Computed values

BSE on r2SCAN run on 3C-CSi finished: linear dichroism at the C 1s absorption edge = 0.00 Mb, redshift of the first carbon K-edge peak from the conduction band onset by the Bethe-Salpeter equation = -3.0 eV